compound & functional & interlayer distance at the interface [Å] \\
\hline
Mo(110) coating on Na₂O(111) (antifluorite type) & r²SCAN+rVV10 & 3.07 \\
Au(111) on PbWO4(101) (scheelite structure) & r²SCAN+rVV10 & 2.56 \\
Ir(111) coating on Ti-terminated PbTiO₃(100) (tetragonal perovskite type) & r²SCAN+rVV10 & 2.10 \\
CuAu(101) coating on LaOCl(001) (matlockite type) & r²SCAN+rVV10 & 2.88 \\
Mo(110) coating on Hf-terminated SrHfO₃(010) (orthorhombic perovskite type) & r²SCAN+rVV10 & 1.90 \\
Ir(111) coating on LaAlO₃(101̄0) (rhombohedral perovskite type) & r²SCAN+rVV10 & 1.98 \\
RuAl(110) on BaF2(111) (fluorite structure) & r²SCAN+rVV10 & 1.97 \\
Pd(001) coating on Bi₂O₃(010) (bismite type) & r²SCAN+rVV10 & 1.80 \\